Calculated properties

When La2Ni5Zn2 (R-3m, no. 166) is calculated with r2SCAN, the density of states at the Fermi energy is 0.50 per eV per atom. We ran r2SCAN on Sr2RhPdZn (Imm2, no. 44) and found that its volume-normalised absorption cross-section of a small spherical particle in water over 400–700 nm is 21 μm²/μm³ and its volume-normalised absorption cross-section of a small spherical particle in water over 700–1350 nm is 7.8 μm²/μm³. When Ba5(BO3)3F (Pnma, no. 62) is calculated with r2SCAN + spin-orbit coupling, the spin splitting of the valence band is 0.00 meV, the k-linear spin-splitting coefficient of the valence band is 0.00 eV Å, the conduction-band spin splitting Δc is 0.00 meV and the spin-splitting strength α in the conduction band is 0.00 eV Å. We ran r2SCAN on Sc4Rh5Al (P4/mmm, no. 123) and found that its scandium 3d occupation number per atom is 1.8, its occupied Sc 3d band center relative to the Fermi level is -2.78 eV, its rhodium 4d occupation number per atom is 8.4, its occupied Rh 4d band center relative to the Fermi level is -2.99 eV, its aluminum 3p occupation number per atom is 2.1 and its occupied Al 3p band center relative to the Fermi level is -3.94 eV.